Simulation summary

Nb(CH3)3Cl2/Si-terminated NbSi2(10-12) with an H precoverage of 9.8 nm⁻², cell cross-section 1.53 nm^2 | rev-vdW-DF2 (remark: the layer rearranges into a higher form than its reference, and a lower one may exist) | shortest bond from adsorbate Nb to surface Si: 2.49 Å | shortest bond from adsorbate Nb to surface Nb: 3.29 Å | shortest bond from adsorbate C to surface Si: 1.95 Å | shortest bond from adsorbate C to surface Nb: 2.58 Å | shortest bond from adsorbate H to surface Nb: 2.11 Å | shortest bond from adsorbate Cl to surface Nb: 2.53 Å